Simulation summary

Crystal  Symmetry  Case  Theory  Result
B1 Ga1 P4 Sb2  Pm  -  WC  average electron effective mass 0.32 mₑ
ordered Mg$_{0.5}$Cd$_{0.5}$Se  P-4m2  -0.75% equibiaxial strain in (100)  HSE06 hybrid DFT  calculated band-gap energy 2.36 eV
Cd1 Pb3 Se3 Te1  R3m  -  HSEsol  average electron effective mass 0.20 mₑ
Cl1 F6 K1  R-3  -  r2SCAN+D4  formation enthalpy -1.30 eV/atom